Calculated properties

InFeF6 (P-1) was studied in SevenNet-l3i5 (machine-learned potential), where its G_VRH equals 22.14 GPa, its VRH-averaged elastic modulus E equals 45.01 GPa, its VRH Poisson's ratio equals 0.016, its longitudinal wave speed cL in a polycrystal equals 3.405 km s⁻¹, its polycrystalline transverse sound velocity equals 2.387 km s⁻¹ and its Debye temperature from elastic constants equals 311.4 K.
Within LDA, HfTa3N4 (Pmmm) is found to have a cell volume per atom of 10 Å³ per atom.